First-principles data

compound	functional	remark	vibrational thermal conductivity at 300 K [W/(m K)]
Fe–Zr–P metallic glass (62 at.% Fe, 20 at.% Zr and 18 at.% P)	r²SCAN	a learned potential made the glass; this method failed its lab check	0.67
Fe–P metallic glass (84 at.% Fe and 16 at.% P)	r²SCAN	a learned potential made the glass; this method failed its lab check	0.93
amorphous Co64B27Mo9	r²SCAN	a learned potential made the glass; this method failed its lab check	0.85
Fe–Zr–Co–Si metallic glass (65 at.% Fe, 20 at.% Zr, 9 at.% Co and 6 at.% Si)	r²SCAN	a learned potential made the glass; this method failed its lab check	0.74
Fe–B metallic glass (73 at.% Fe and 27 at.% B)	r²SCAN	a learned potential made the glass; this method failed its lab check	0.91
Fe–Zr–Ga–Mo metallic glass (66 at.% Fe, 17 at.% Zr, 10 at.% Ga and 7 at.% Mo)	r²SCAN	a learned potential made the glass; this method failed its lab check	0.71
Fe–Co–Mo–Ta metallic glass (42 at.% Fe, 31 at.% Co, 15 at.% Mo and 12 at.% Ta)	r²SCAN	a learned potential made the glass; some cells are partly ordered; this method failed its lab check	0.68
amorphous Co85B10Ga5	r²SCAN	a learned potential made the glass; some cells are partly ordered; this method failed its lab check	0.98
Fe–Co–Zr–B metallic glass (58 at.% Fe, 16 at.% Co, 5 at.% Zr and 21 at.% B)	r²SCAN	a learned potential made the glass; this method failed its lab check	0.84
Ni–P metallic glass (84 at.% Ni and 16 at.% P)	r²SCAN	a learned potential made the glass; this method failed its lab check	0.97
amorphous Co72Ta11Fe10Zr7	r²SCAN	a learned potential made the glass; some cells are partly ordered; this method failed its lab check	0.73
Co–Cr–P metallic glass (76 at.% Co, 12 at.% Cr and 12 at.% P)	r²SCAN	a learned potential made the glass; this method failed its lab check	0.89
Ni–Co–Si metallic glass (50 at.% Ni, 18 at.% Co and 32 at.% Si)	r²SCAN	a learned potential made the glass; some cells are partly ordered; this method failed its lab check	0.83
Fe–Zr metallic glass (87 at.% Fe and 13 at.% Zr)	r²SCAN	a learned potential made the glass; this method failed its lab check	0.83
Co–Ti–B metallic glass (66 at.% Co, 12 at.% Ti and 22 at.% B)	r²SCAN	a learned potential made the glass; this method failed its lab check	0.89
Fe–Ni–Co–B metallic glass (52 at.% Fe, 24 at.% Ni, 12 at.% Co and 12 at.% B)	r²SCAN	a learned potential made the glass; some cells are partly ordered; this method failed its lab check	0.93
Ni–P metallic glass (82 at.% Ni and 18 at.% P)	r²SCAN	a learned potential made the glass; this method failed its lab check	0.92
amorphous Fe68B12Nb12Co8	r²SCAN	a learned potential made the glass; this method failed its lab check	0.88
Co–Mn–B metallic glass (58 at.% Co, 9 at.% Mn and 33 at.% B)	r²SCAN	a learned potential made the glass; this method failed its lab check	0.89
Co–Ti–Si–B metallic glass (60 at.% Co, 19 at.% Ti, 7 at.% Si and 14 at.% B)	r²SCAN	a learned potential made the glass; this method failed its lab check	0.90
amorphous Ni75Cu17Si8	r²SCAN	a learned potential made the glass; some cells are partly ordered; this method failed its lab check	1
Fe–Zr–B metallic glass (66 at.% Fe, 18 at.% Zr and 16 at.% B)	r²SCAN	a learned potential made the glass; this method failed its lab check	0.74
Fe–W–P metallic glass (75 at.% Fe, 7 at.% W and 18 at.% P)	r²SCAN	a learned potential made the glass; this method failed its lab check	0.76
amorphous Fe59Zr17Si15Ta9	r²SCAN	a learned potential made the glass; some cells are partly ordered; this method failed its lab check	0.60
amorphous Co74P18Nb8	r²SCAN	a learned potential made the glass; this method failed its lab check	0.84
Ni–Co–Zr metallic glass (54 at.% Ni, 27 at.% Co and 19 at.% Zr)	r²SCAN	a learned potential made the glass; this method failed its lab check	0.81
Fe–Si–B metallic glass (80 at.% Fe, 8 at.% Si and 12 at.% B)	r²SCAN	a learned potential made the glass; this method failed its lab check	0.90
Fe–Ta–Co metallic glass (67 at.% Fe, 20 at.% Ta and 13 at.% Co)	r²SCAN	a learned potential made the glass; some cells are partly ordered; this method failed its lab check	0.64
Fe–W–B metallic glass (58 at.% Fe, 7 at.% W and 35 at.% B)	r²SCAN	a learned potential made the glass; this method failed its lab check	0.71
Fe–Cr–B metallic glass (68 at.% Fe, 9 at.% Cr and 23 at.% B)	r²SCAN	a learned potential made the glass; this method failed its lab check	0.90
Fe–Co–B metallic glass (39 at.% Fe, 33 at.% Co and 28 at.% B)	r²SCAN	a learned potential made the glass; this method failed its lab check	0.90
amorphous Fe57B20W13Co10	r²SCAN	a learned potential made the glass; this method failed its lab check	0.71